DFT results

## Ru2CoNi2Al3 (R3m)
SevenNet-0 (machine-learned potential) results
bulk modulus B0: 197 GPa

## SrMg9Y2 (C2/m)
HSE06 results
DOS near EF (about ±0.4 eV): 0.637 states/eV per atom

## La7YHf6 (Amm2)
PET-OMAD-S (machine-learned potential) results
ΔHf: 0.13 eV atom⁻¹

## Hf2Sn2S5Te3 (Cm)
TM results
DOS near EF (about ±0.4 eV): 0.191 states/eV per atom

## Na2AcYSe4 (P2/m), neutral Se vacancy defect (VSe) (next to 2 Ac, 3 Na and 1 Y), 32-atom supercell, referenced to the pure elements
HSE06 results
remark: doubtful: it includes the strain energy of another functional's geometry
energy of formation: 4.72 eV

## YCu2Zn (Pnma)
r2SCAN+SOC results
DOS near EF (about ±0.4 eV): 0.477 states/eV per atom

## MgCdS2 (Pna21), (100) slab, 7.1 Å thin film
HSE06 results
calculated energy band gap: 3.45 eV

## Al4As3Sb (I-42m), P substituting for As (site 1 of 2), 1 in 15
DSH results
calculated largest eigenvalue gap in the neighborhood of the Fermi level: 1.835 eV
calculated gap between the highest occupied and lowest unoccupied levels: 1.835 eV

## Ir2PtGe4 (C2/m)
PET-OMat-S (machine-learned potential) results
ΔHf: -0.31 eV atom⁻¹

## Ruddlesden-Popper Sr2TiO4, Ce atom occupying a Sr lattice site (CeSr), 1 in every 10 substituted
r2SCAN results
remark: doubtful
total spin magnetic moment of the cell: 0.875 Bohr magnetons
maximum atom-resolved spin moment: 0.887 Bohr magnetons

## Hf3NbMn8 (P3m1)
HISS results
DOS near EF (about ±0.4 eV): 0.273 states/eV per atom
spin polarisation near the Fermi level: 14.42 %
maximum atom-resolved spin moment: 3.490 Bohr magnetons

## Hf6Al2N (Fm-3m), (111) surface, 20.1 Å film
HSE06 results
calculated energy band gap: 0.00 eV